Crystal & Symmetry & System & Functional & Remark & Result \\
\hline
AuMg$_2$Sn(110) surface & P4/mmm, no. 123 & slab thickness = 9.2 Å & r2SCAN meta-GGA & - & average nearest-neighbor distance 2.845 Å; separation of the film's two opposite outermost atomic planes 6.816 Å; minimum nearest-neighbour distance 2.726 Å \\
Al$_3$As$_5$Ga$_4$P$_2$ & R3m, no. 160 & iron replacing gallium (site 3 of 4), substituted fraction x = 1/12 & r2SCAN meta-GGA & - & net spin magnetic moment per cell 5 μ_B; maximum local spin moment 3.604 μ_B \\
BaO$_7$SrTa$_2$ & Immm, no. 71 & nitrogen replacing oxygen (site 4 of 5), substituted fraction x = 1/28 & HSE06 hybrid DFT & doubtful: it includes the strain energy of another functional's geometry & substitution energy E$_{sub}$ 5.21 eV \\
O$_6$ScY$_3$ & R$\bar{3}$, no. 148 & germanium replacing scandium (site 1 of 2), substituted fraction x = 1/4 & HSE06 hybrid DFT & - & theoretical largest E$_g$ near the Fermi energy 4.006 eV; theoretical energy separation between the highest filled and lowest empty states 1.116 eV; net spin magnetic moment per cell 1 μ_B; maximum local spin moment 0.293 μ_B \\